Simulation summary

1. 12.5 cat% Y-doped polar orthorhombic HfO2 (Pca21) with charge-compensating vacancies on 3.12% of the oxygen sites and dopants sequentially filling neighboring cation layers perpendicular to the c axis, no applied stress, Hf28Y4O62 model cell, single-domain crystal, axis convention: 1 the longest axis, 3 parallel to P on the fluorite-referenced branch: r²SCAN (remark: not checked against measurements; a more distorted form of the stress-free polar phase is lower) d33 piezoelectric coefficient -1.4 pm/V, d31 piezoelectric coefficient -2.7 pm/V, d32 piezoelectric coefficient -1.3 pm/V, d15 piezoelectric coefficient -1.2 pm/V, d24 piezoelectric coefficient 6.6 pm/V, substrate-clamped piezoelectric response d33,f along c -2.56 pm/V
2. amorphous InGaZnO4 with 6.9 OH per nm², etch step HCl(g) → Cl (on 1 Ga) + H (on 1 O) (HCl splitting its H-Cl bond, starting over Zn and O), 1.16 nm² cell: r2SCAN+rVV10 (remark: one patch of a glass that a learned potential made; the surface is metastable, as it has a lower form) change in zero-point energy from the separated reactants to the product 0.17 eV